aqueous species Ru(C3H4N2)3(H2O)3³⁺, octahedral, doublet, ligand bound by 3 ring N, protonated at ring N ×3; ligand, in any protonation state: imidazole; B3LYP-D4/C-PCM with 12 explicit outer waters; d_av(Ru–N_ring): 2.036 Å; mean Ru–O(water) bond distance: 2.097 Å; hydrogen-bond number N_HB (donor: solute, acceptor: outer waters): 8; number of H-bonds accepted by the solute from the outer waters: 0.00